[DFT-HSE06] AsCl₆NaTl₂ in R3̄, #148: theoretical band-gap energy = 4.07 eV
[r2SCAN+U] AgBr₆KNp in P3̄1c, #163: mean atomic volume = 36.5 Å3/atom
[DFT-r2SCAN] Al₃Ge₂NiZr₃ in P6̄2m, #189: elastic tensor component C11 = 200 GPa, elastic tensor component C12 = 107 GPa, elastic tensor component C13 = 85.9 GPa, elastic tensor component C33 = 232 GPa, elastic tensor component C44 = 105 GPa
[DFT-r2SCAN] FeS₁₂Ti₆ in C2/m, #12: μ_0M_s = 0.080 T, degree of spin polarisation at the Fermi energy = -28 %
[DFT-r2SCAN] NaO₂Ru in C2/m, #12: real permittivity ε′ at 633 nm = 3.1, dielectric loss factor ε″ at 633 nm wavelength = 0.34
[DFT-r2SCAN] tetragonal As₂O₅: mean Bader effective charge Q_B of As = 2.93 e, mean Bader effective charge Q_B of O = -1.17 e
[r2SCAN+rVV10] Br₂Cr₂SSe in Pmm2, #25: number of electrons in occupied 4p states per Br atom = 5.4, band center ε_4p − E_VBM of occupied Br states = -2.67 eV
[DFT-r2SCAN] Pt8In2Sb in P4/mmm: bare plasma frequency ω_pl = 3.21 eV, Fermi-surface rms average of v_F = 3.70 ×10⁵ m/s, λ × ρ_0 = 21.6 ×10⁻¹⁶ Ω m², ω_p,min = 3.03 eV, Drude plasma energy (maximum over directions) = 3.30 eV, electrical resistivity times electron mean free path (ρ·λ) for transport along the best axis = 20.4 ×10⁻¹⁶ Ω m²
[DFT-r2SCAN] Am₂IO₂ in C2/m, #12: spin polarization of the current = 100 %
[DFT-r2SCAN] Co₂FeMn in P4/mmm, #123: ρλ product along the least favorable axis = 15.6 ×10⁻¹⁶ Ω m², spin polarization of the current = 89 %
[r2SCAN+rVV10] AgAlSeTe in Cc, #9: NN Al–Se separation = 2.40 angstrom, NN Al–Te separation = 2.61 angstrom, NN Ag–Se separation = 2.65 angstrom
[r2SCAN+rVV10] C₁₂H₁₀CuN₆S₂ in C2/c, #15: mean atomic volume = 10.7 Å3/atom
[r2SCAN+rVV10] Sb₂SrZr in R3̄m, #166: mean atomic volume = 30.0 Å3/atom
[r2SCAN shifted to the HSE06 gap] I₃KO₁₃V₂ in Ima2, #46: E_onset (direct absorption, α = 1/μm) = 2.86 eV, theoretical absorption threshold measured from the band-gap energy = 0.05 eV, E_onset (direct absorption, α = 10/μm) = 3.22 eV, absorption coefficient at 589 nm from direct transitions = 0.00 per μm, ideal solar cell efficiency for a 0.5 μm thick absorber with direct absorption only = 6.2 %
[DFT-r2SCAN] Mg₄ScYZn₂ in P4̄m2, #115: formation energy per atom = -0.16 eV atom⁻¹
[r2SCAN+rVV10] C₁₀H₈I₃N₂Sb in P1̄, #2: energy separation between the two highest valence bands = 0.24 eV